First-principles data

1. Ca2Ag4InAl3 [P-4m2]: r2SCAN ΔEf -0.25 eV atom⁻¹
2. NbV₂Mo₃ [No. 123]: r2SCAN ΔEf -0.10 eV atom⁻¹
3. CdIn₂TiO₆ [No. 146]: r2SCAN ΔEf -2.15 eV atom⁻¹
4. Mg₂Ni₃Sb [No. 166]: r2SCAN ΔEf -0.23 eV atom⁻¹